First-principles data

crystal  space group  system  method  remark  theoretical electronic band gap [eV]
Mn3IrRhSe8  Cm  at 4 GPa  HSEsol  not the ground state  0.00